First-principles data

| formula | symmetry | case | method | remark | formation enthalpy [eV atom⁻¹] |
|---|---|---|---|---|---|
| triclinic Cu2C3S3 | P-1, triclinic | - | rev-vdW-DF2 | doubtful: it includes the strain energy of another functional's geometry | -0.02 |
| ZrHf2Se3S3 | Cm | - | SevenNet-0+D3(BJ) (machine-learned potential) | - | -1.51 |
| monoclinic Ga3ZnLa | P2_1/m, monoclinic | - | PBEsol | - | -0.47 |
| tetragonal Ga4RhLaGe2 | P4/mmm, tetragonal | - | PBEsol | - | -0.54 |
| tetragonal CaSr8 | I4/mmm, tetragonal | - | r2SCAN | - | 0.01 |
| orthorhombic NiLaGe2 | Cmcm, orthorhombic | - | r2SCAN+rVV10 | - | -0.83 |
| monoclinic PtSn2Se6 | C2/m, monoclinic | - | vdW-DF2 | doubtful: it includes the strain energy of another functional's geometry | -0.16 |
| orthorhombic In8Mg3Sr3 | Immm, orthorhombic | - | mBEEF | doubtful: it includes the strain energy of another functional's geometry | -0.43 |
| monoclinic Sr6Se2Te3S | Cm, monoclinic | - | LDA | doubtful: it includes the strain energy of another functional's geometry | -2.05 |
| monoclinic Y6N5F | C2/m, monoclinic | - | AM05 | doubtful: it includes the strain energy of another functional's geometry | -2.14 |
| monoclinic Sn3Zr2Se10 | C2/m, monoclinic | 2D slab, 1 ML | r2SCAN+D3(BJ) | - | -0.79 |
| monoclinic LiSbS | P2_1/m, monoclinic | - | PBEsol | doubtful: it includes the strain energy of another functional's geometry | -0.75 |